Calculated properties

r2SCAN meta-GGA predicts that KAmO<sub>4</sub> [C2/c, monoclinic] has an electron mass parallel to the b-axis of 1.4 m_e and an effective mass of electrons along the crystallographic c axis of 5.1 m_e. r2SCAN meta-GGA predicts that Li2Rh2US6 [C2/m] has a conduction-band effective mass 7° off the bc-plane normal of 1.3 m_e, an electron mass parallel to the b-axis of 1.7 m_e and a m<sub>e</sub>* at 7° from c of 4.7 m_e. r2SCAN+rVV10 predicts that Cs<sub>3</sub>BaMg<sub>2</sub>Br<sub>9</sub> [P-3m1, trigonal] has an in-plane electron effective mass m*<sub>ab</sub> of 0.34 m_e and an effective mass of electrons along the crystallographic c axis of 0.41 m_e. r2SCAN+rVV10 gives Fr<sub>5</sub>PaO<sub>5</sub> [C2/m, monoclinic] an electron mass parallel to the b-axis of 0.41 m_e, a m<sub>e</sub>* at 9° from c of 0.50 m_e and a conduction-band effective mass 9° off the bc-plane normal of 0.58 m_e.